Simulation summary

crystal  system  theory  remark  ΔE‡ for 10 Å migration from the lowest-energy site [eV]
extra Co atom in organosilicate glass (SiCOH) with CH$_{2}$ as a quarter of its bridges  charge +1, mean over cells  r2SCAN meta-GGA  not checked against measurements; the glass is a bond-switching model  0.82
an extra Sn atom in hydrogenated amorphous silicon, with 10% H  charge 0, mean over cells  DD-PBE0 on r2SCAN geometries  not checked against measurements; a learned potential made the glass; a saddle is unconfirmed; a lower path may be missing; the glass settles at the lowest site, which raises the barrier  2.57
extra Y atom in organosilicate glass (SiCOH) with one methyl group to three Si  charge +1, mean over cells  DD-PBE0 on r2SCAN geometries  not checked against measurements; the glass is a bond-switching model; a lower path may be missing; a saddle is unconfirmed  3.80
interstitial Cu in Si-rich a-SiN:H (13 at.% H)  charge +1, mean over cells  PBEsol on r2SCAN geometries  not checked against measurements; the glass is a bond-switching model; a lower path may be missing  1.37
additional molybdenum atom in the amorphous Ge$_{2}$As$_{3}$Se$_{5}$ matrix  charge +1, mean over cells  HSE06 on r2SCAN geometries  not checked against measurements; a learned potential made the glass; the guest binds to a flaw of the glass in some cells  2.10
additional copper atom in the amorphous Zn$_{2}$SiO$_{4}$ matrix  charge +1, mean over cells  PBEsol on r2SCAN geometries  not checked against measurements; a learned potential made the glass  1.30
additional tin atom in the amorphous Ta$_{2}$O$_{5}$ matrix  charge +2, mean over cells  PBEsol on r2SCAN geometries  not checked against measurements; a learned potential made the glass  2.44
isolated Ir atom dissolved in bond-switching-generated amorphous SiO$_{2}$ of standard density  charge 0, mean over cells  r2SCAN+rVV10 on r2SCAN geometries  not checked against measurements; the glass is a bond-switching model  2.22